Simulation summary

Q: What does rev-vdW-DF2 give for Al(CH3)F on Ru(0001) (remark: some starts fell apart, so it may be short-lived)?
A: The minimum adsorbate–surface Al–Ru distance is 2.54 Å, the minimum adsorbate–surface C–Ru distance is 2.28 Å, the intramolecular Al–C bond length of the adsorbed species is 2.23 Å, the longest C-H bond length in the adsorbate is 1.11 Å and the intramolecular Al–F bond length of the adsorbed species is 1.66 Å.

Q: What does HSE06 give for strontium replacing hafnium in monoclinic HfO2 (M_tot = 0 μ_B at q = 0, M_tot = 1 μ_B at q = -1, metastable state at q = -1) (remark: one charge is never the lowest (negative U); the carrier changes its orbital on the way; one vibration describes it poorly; from an extrapolated curve; such barriers missed their lab check, and real ones can be far lower)?
A: The Eb,n (classical, CC diagram, q = 0 before capture) is 0.02 eV and the ΔEb for e⁻ capture (Marcus), initial charge state 0 is 0.03 eV.

Q: What does LAK on r2SCAN geometries give for an O atom (bonded to 4 In; 3.58 Å from the defect) at interstitial H (charge -1; as a hydroxyl; nearest metals Zn at 2.3 Å, Zn at 2.5 Å, In at 2.6 Å, In at 2.6 Å and In at 2.9 Å) in amorphous In-Ga-Zn oxide (In:Ga:Zn = 3:1:2) (remark: such values missed their lab check; a learned potential made the glass; it may ionize in a larger cell; metals trap two of the electrons, and in HSE06 such forms are almost never as stable as charge +1)?
A: The ¹⁷O quadrupole coupling constant (C_Q) is 2.73 MHz.

Task: estimate the r2SCAN+rVV10 result for rutile-type TiO2 with 2 substitutional Sc on the Ti sublattice and 2 interstitial Li per 8-formula-unit cell (lowest-energy configuration found, zero stress, space group C2) (remark: not checked against measurements).
Answer: effective co-ordination number of scandium 5.9, maximum displacement of scandium atoms from their ideal sites 0.08 Å, maximum displacement of oxygen atoms from their ideal sites 0.19 Å, ⟨Li–X⟩ bond length 1.906 Å, minimum first-shell bond length R_min of Li 1.825 Å and effective co-ordination number of lithium 4.3

Q: What does r2SCAN give for non-polar orthorhombic (Pbcn) ZrO2 with Mo on 12.5% of the cation sites and compensating vacancies on 6.25% of the cation sites (stress-free, one quasi-random Zr26Mo4O64 cell) (remark: not checked against measurements)?
A: The energy difference from the polar Pca2_1 phase, E − E(Pca2_1) is 10.9 meV per formula unit.

Q: What does rev-vdW-DF2 give for SiCl3CH3 on Si-terminated RhSi(011) (MnP prototype, axes b < a < c) (remark: this method missed its lab check)?
A: The surface binding energy of the adsorbate, Eb (negative if bound) is -0.47 eV and the E_f (vs. CH4(g), SiH4(g), HCl(g), H2(g)) is -2.85 eV.

Task: estimate the HSE06 on r2SCAN geometries result for an O atom (bonded to 3 Ga at 1.85 to 1.88 Å) in a-Ga-Zn-O (cation ratio Ga:Zn = 5:1) (sample 2, generated by quenching, no defect introduced) (remark: such values missed their lab check; a learned potential made the glass).
Answer: ¹⁷O quadrupole coupling constant (C_Q) 6.16 MHz

Q: What does transition-state theory on optB88-vdW//r2SCAN+rVV10 give for the reaction MoOCl4 → MoOCl3* + Cl* on bare Pnma-NiSi(010) (b < a, c) (1.13 nm² supercell, gas pressure 10 Pa) (remark: r2SCAN+rVV10 missed its lab check on sticking probabilities; a structure isn't fully relaxed; the path was followed in a higher electronic state; the product can fall back, so it assumes a further step that takes 1 s; the slab has a lower form)?
A: The log10 of the net turnover frequency in s⁻¹ at 150 °C, neglecting competing reactions is 4.2, the log10 of the net turnover frequency in s⁻¹ at 250 °C, neglecting competing reactions is 4.1, the log10 of the net turnover frequency in s⁻¹ at 350 °C, neglecting competing reactions is 3.8 and the log10 of the net turnover frequency in s⁻¹ at 450 °C, neglecting competing reactions is 3.4.

Q: What does PBEsol + Boltzmann transport with a constant mean free path give for YTe3 in No. 63 (r2SCAN cell and atomic positions, with b > c > a) (remark: the same calculation in r2SCAN missed its lab check; without dispersion, so weakly bound layers or chains may lie too far apart; so anisotropic that a polycrystal's value can lie far from the mean; numerically unsure, as it hardly conducts in one direction)?
A: The effective carrier density derived from the magnitude of the averaged Hall coefficient at 295 K is 2.05 ×10²² cm⁻³.

Task: estimate the CCSD(T)//ωB97X-D3(BJ) result for gaseous VO(NH2)3 (name: triamidooxovanadium) (remark: not checked against measurements; a large triples correction).
Answer: vertical electron affinity -0.24 eV, electron affinity (adiabatic) 0.88 eV and vertical detachment energy (VDE) of the anion 1.61 eV

Q: What does r2SCAN+rVV10//rev-vdW-DF2 give for an adsorbed CH3C layer on Mo–N-terminated β-phase Mo2N(001) (in-plane cell area 1.08 nm²) (remark: not checked against measurements)?
A: The mean formation energy per adsorbate at 0.9 per nm², against CH4(g) and H2(g) is 1.09 eV, the mean formation energy per adsorbate at 1.9 per nm², against CH4(g) and H2(g) is 1.22 eV, the mean formation energy per adsorbate at 2.8 per nm², against CH4(g) and H2(g) is 1.29 eV, the mean formation energy per adsorbate at 4.6 per nm², against CH4(g) and H2(g) is 1.42 eV, the mean formation energy per adsorbate at 5.6 per nm², against CH4(g) and H2(g) is 1.49 eV and the mean formation energy per adsorbate at 6.5 per nm², against CH4(g) and H2(g) is 1.72 eV.

Q: What does transition-state theory on ωB97M-V//PBE0-D3(BJ) give for the gas-phase reaction TaBr5 + H2O → TaBr4(OH) + HBr (remark: not checked against measurements; the barrier from the reactants' complex may be much higher)?
A: The log10 of the rate per molecule in s⁻¹ at a co-reactant partial pressure of 100 Pa and 200 °C is 1.4, the log10 of the rate per molecule in s⁻¹ at a co-reactant partial pressure of 100 Pa and 300 °C is 1.7 and the log10 of the rate per molecule in s⁻¹ at a co-reactant partial pressure of 100 Pa and 400 °C is 1.8.

Task: estimate the transition-state theory on r2SCAN+rVV10 result for a single Ir adatom at an Sn-substituted B-type step of Ir(111), with every second edge atom replaced by Sn (remark: this method missed its lab check on barriers; the search for paths was incomplete; the adatom is metastable, as it's lower once it enters or rearranges the surface; a saddle lies slightly off the traced path; the added element's arrangement is assumed).
Answer: terrace hopping rate per path at 25 °C 9.2e+06 s⁻¹, terrace hopping rate per path at 100 °C 1.1e+08 s⁻¹, terrace hopping rate per path at 250 °C 1.9e+09 s⁻¹ and terrace hopping rate per path at 400 °C 9.1e+09 s⁻¹

Task: estimate the r2SCAN+rVV10//rev-vdW-DF2 result for Al(CH3)2Cl2 adsorbed on Al-terminated θ-CuAl2(001) (remark: the same calculation in rev-vdW-DF2 missed its lab check; some starts fell apart, so it may be short-lived).
Answer: ΔE_form (ref. Al(s), CH4(g), HCl(g), H2(g)) -2.91 eV

Task: estimate the B2GP-PLYP-D3(BJ)//ωB97X-D3(BJ) result for the gas-phase dissociative electron attachment e⁻ + ZrCl3(OiPr) → ZrCl2(OiPr)⁻ + Cl (remark: not checked against measurements).
Answer: thermodynamic threshold energy at 0 K 4.17 eV

Task: estimate the rev-vdW-DF2 result for NO adsorbed on a bare RuAl(110) slab (adsorbed without dissociation, 1.00/nm²) (remark: the same calculation in r2SCAN+rVV10 missed its lab check; at best metastable, as a reacted form is lower in r2SCAN+rVV10).
Answer: adsorption energy, negative when adsorption is favourable -2.86 eV

Task: estimate the r2SCAN-D4/SMD//B3LYP-D4 result for the aqueous cleavage of the Ge-H bond of GeH(GeH3)2-H (a cluster model of germanium) by water (helped by ethylenediamine) (extra explicit waters: 3, etchant: 1 M, mechanism: associative) (remark: this method missed its lab check; no saddle was found, so a constrained structure stands in for it).
Answer: G(TS2) − G(separated reactants) for the Ge–H bond-breaking step at 25 °C 145.2 kJ/mol

Task: estimate the r2SCAN on r2SCAN+rVV10 geometries result for a surface O atom (bonded to Si, and to Mo of the adsorbate; 0.1 Å above the adsorbate-free surface's top heavy atom) beside the adsorbed product of the step O-MoOCl3* + H2O → O-MoOCl2(OH)* + HCl (earlier: MoOCl4 binds at O-H and loses Cl as HCl) on hydroxylated α-cristobalite SiO2(101) (single silanols, 4.9 OH/nm²) (0.61 nm⁻² coverage) (remark: the product may have lower forms).
Answer: Q_Bader of O (ground state) -1.32 e and q_Bader(O) with the core hole (hole charge included) -0.81 e

Q: What does HSE06 give for a regular Si-Si bond with added H near the interface of nitrided SiO2 on Si(001) (Si side of interface 1, d = 1.2 Å) (remark: one site in one model)?
A: The integrated spin density in charge state -1 is 0.00 μB, the d_min of the H atom (bond to Si, q = -1) is 1.495 Å and the intrinsic atomic orbital charge, H atom, q = -1 is -0.12 e.

Task: estimate the LAK on r2SCAN geometries result for an In atom (bonded to 5 O; 2.56 Å from the defect) at an O vacancy holding one H (charge -1; as H on metal; the missing O was bonded to 2 In and 1 Ga; nearest metals In at 1.6 Å, In at 2.0 Å, In at 2.9 Å, In at 3.5 Å and Ga at 3.5 Å) in amorphous InGaZnO4 of low density (5.24 g/cm³) (remark: such values missed their lab check, which had only other elements; a learned potential made the glass; metals trap two of the electrons, and in HSE06 such forms are almost never as stable as charge +1).
Answer: C_Q(¹¹⁵In) 335 MHz

Task: estimate the transition-state theory on optB88-vdW//r2SCAN+rVV10 result for the reaction O-H* + MoCl5 → O-MoCl4* + HCl at a full inhibitor layer of HCOOH (bound by HCOOH + OH* → CHO2* + H2O; 4.5 per nm²), less one molecule per cell, on non-crystalline Al2O3 with 7.2 surface OH groups per square nanometer (1.11 nm² supercell, gas pressure 10 Pa) (remark: not checked against measurements; one patch of a glass that a learned potential made; the slab has a lower form; with estimated vibrations).
Answer: Arrhenius activation energy for reaction from the adsorbed state (400 °C) 2.05 eV, log10 of the forward rate constant from the adsorbed state (s⁻¹) at 400 °C -2.2, lg(k_rev/s⁻¹), T = 400 °C 5.2 and log10 of the reactive sticking coefficient at 400 °C -8.0

Q: What does PBEsol on HSE06 geometries give for silicon replacing zinc complexed with a zinc vacancy in wurtzite ZnO in No. 186 (charge +2, spin 1, about Cs symmetry, nucleus: Si with 4 O at 1.62 to 1.68 Å, part of the defect, 4.85 Å from the atom with the most spin)?
A: The ∫(ρ↑ − ρ↓) dV over the atom's Voronoi cell is 0.000 electrons.

Q: What does r2SCAN give for a Si dangling bond (backed by three N) near the interface of Si3N4 on the polar faces of GaN (5.1 Å into the amorphous Si3N4 from interface 2, the N face, (000-1), of GaN against Si3N4) (remark: one site in one model; the same calculation in HSE06 missed its lab check)?
A: The effective U for charge state 0 is 1.43 eV.

Q: What does LAK on r2SCAN geometries give for an O atom (bonded to 3 In and 1 Ga; 3.40 Å from the defect) at an O vacancy (charge +2; the missing O was bonded to 1 In and 2 Ga; nearest metals Ga at 2.1 Å, In at 2.3 Å, Ga at 2.8 Å, In at 3.4 Å and Ga at 3.4 Å) in a-In-Ga-O (cation ratio In:Ga = 3:1) (remark: such values missed their lab check; a learned potential made the glass; includes a lasting rearrangement of the glass)?
A: The ¹⁷O quadrupole coupling constant (C_Q) is -2.81 MHz.

Task: estimate the LDA result for a van der Waals stack of two oppositely oriented HfSe2 monolayers in the AbC AcB arrangement (under 4 GPa of vertical compressive stress, atomic planes lettered upward, capitals mark anions) (remark: not checked against measurements).
Answer: interlayer separation measured between the facing planes of atoms 2.661 Å, ΔV (top vacuum − bottom vacuum) 134.8 mV, interlayer shear mode (SM) frequency for rigid layers 19.6 cm^-1, rigid-layer compressional mode frequency 47.7 cm^-1 and ⟨φ⟩_top − ⟨φ⟩_bottom (layer averages of the electrostatic potential at the atoms) 105.0 mV

Q: What does r2SCAN give for an O atom (bonded to 3 In; 2.96 Å from the defect) at interstitial H (charge +1; as a hydroxyl; nearest metals In at 2.4 Å, In at 2.6 Å, In at 2.7 Å, Zn at 2.7 Å and In at 3.1 Å) in amorphous In-Ga-Zn oxide (In:Ga:Zn = 4:1:1) (remark: not checked against measurements; a learned potential made the glass; without the cell's charged background, about 0.2 eV higher per unit of positive charge; with the core hole its sign may differ)?
A: The initial-state O 1s core-level binding energy shift relative to the O average in the defect-free film is -0.20 eV and the initial-state O 1s core-level binding energy shift relative to the same atom in the defect-free structure is 0.18 eV.

Q: What does PBEsol give for S at the Ir/TiN coincidence phase boundary with (111) planes facing each other and N-terminated TiN (A = 1.02 nm² per solute, coincidence lattice of 16:13 surface meshes, azimuthal rotation 13.9°, TiN strained by 0.8% and 0.8%) (remark: the same calculation in r2SCAN missed its lab check; an idealized interface, with no sites tried inside the TiN)?
A: The Rice-Wang ΔW_sep per solute, solute retained on the cleaved Ir surface (< 0 embrittling) is -2.52 eV.

Task: estimate the HISS result for hydrogen interstitial (H_i) in amorphous In-Ga oxide with In:Ga = 2:1 (number of atoms: 180, sample index: 4, Fermi level: CBM, reference: ½H2) (remark: a learned potential made the glass; not checked against measurements; includes a lasting rearrangement of the glass).
Answer: formation energy E_f at the most favorable site for OH with two neighboring trapped electrons at charge -1 -0.11 eV

Task: estimate the r2SCAN+rVV10 on rescaled r2SCAN geometries result for F trapped at a vacancy of Nb in NbAl3 in I4/mmm (remark: not checked against measurements).
Answer: log10 of the vacancy concentration per host atom required to trap 50% of the F at 100 °C -33.6, log10 of the vacancy concentration per host atom required to trap 50% of the F at 400 °C -19.1 and log10 of the vacancy concentration per host atom required to trap 50% of the F at 800 °C -12.4

Q: What does r2SCAN on r2SCAN+rVV10 geometries give for a surface Ti atom (bonded to 5 N and H; 0.1 Å below the adsorbate-free surface's top heavy atom) beside intact adsorbed Ta(NMe2)5 on TiN(100) (clean surface) (0.86 nm⁻² coverage)?
A: The Q_Bader of Ti (ground state) is 1.77 e and the q_Bader(Ti) with the core hole (hole charge included) is 1.39 e.

Q: What does r2SCAN + T-matrix and Boltzmann transport give for tantalum replacing boron in cubic BP (1E20 defects/cm3 of charge +2, Ta relaxes away from the ideal site, no phonon scattering by carriers, single-mode RTA, 300 K) (remark: this method missed its lab check on dopants that give free carriers)?
A: The cut-off frequency below which phonon modes account for 50% of the lattice heat conduction is 6.1 THz and the phonon mean free path Λ corresponding to a normalized cumulative thermal conductivity of 50% is 58 nm.

Task: estimate the RPBE on r2SCAN+rVV10 geometries result for single Bi atom on freestanding monolayer 1H-MoSe2 with one Mo and three adjacent Se atoms removed from the upper face (remark: the same calculation in r2SCAN+rVV10 missed its lab check).
Answer: E_ads at the most favorable site, referenced to the isolated atom, positive for binding 1.75 eV, energy of the transition state for crossing the sheet, with the free atom as zero -0.51 eV, energy at the most stable site relative to an adatom on the pristine sheet -1.79 eV and saddle-point energy for permeation through the sheet, relative to an adatom on the pristine sheet -0.55 eV